Calculated properties

Rh_5 cluster on the clean m-ZrO₂(1̄11) surface, lowest-energy flat-lying configuration by r2SCAN+rVV10 → minimum intra-cluster Rh-Rh bond length 2.47 angstrom, shortest adsorbate–O(surface) distance 2.06 angstrom, net Bader charge of the cluster 0.15 e, net spin magnetisation of the cluster by Hirshfeld partitioning 6.7 μB, E_adh, frozen free-cluster reference (positive = bound) 6.95 eV